Computed values

1. Tm4O4(BO3)Cl (P21/c), Cl on O's site, site 4e at 0.18 0.12 0.28: r2SCAN with HSE06 band edges (remark: 4f levels left out) donor level (+/0) above Ev 5.58 eV, donor ionization energy (+/0) 0.95 eV, acceptor ionization energy (0/-) 5.74 eV, acceptor level (0/-) below Ec 0.79 eV
2. AgSnO(PO4) (C2/c), N on O's site, site 8f at 0.09 0.22 0.63: HSE06 hybrid DFT acceptor ionization energy (0/-) 1.39 eV, acceptor level (0/-) below Ec 1.80 eV